Simulation summary

According to HSE06, a substitutional Mn impurity at the Hf site (MnHf) in monoclinic hafnium oxide (charge 0, spin 3/2, about C1 symmetry, nucleus: Mn with 6 O at 1.84 to 2.16 Å, part of the defect and with the most spin) (remark: transition-metal guests' couplings missed their lab check; the orbital term is left out, and may be large) has a ⁵⁵Mn isotropic hyperfine coupling constant of -125 MHz and a ⁵⁵Mn anisotropic hyperfine coupling b (A∥ = a + 2b) of 4.98 MHz.
At the HSE06 level, Mn on Si's site in diamond cubic Si (Fd-3m) (charge -1, spin 2, about Cs symmetry, nucleus: Mn with 4 Si at 2.43 to 2.47 Å, part of the defect and with the most spin) (remark: transition-metal guests' couplings missed their lab check; may be spin-contaminated; the orbital term is left out, and may be large) shows a ⁵⁵Mn isotropic hyperfine coupling constant of -46.8 MHz and a ⁵⁵Mn anisotropic hyperfine coupling b (A∥ = a + 2b) of -11.2 MHz.